DFT results

1. UFeS3 in Cmcm, #63: EV93 net spin moment 0.40 μB/atom
2. Rh2CoPb in I4/mmm, #139, applied [001]–[100] shear of +1.5%: PBEsol net spin moment 0.56 μB/atom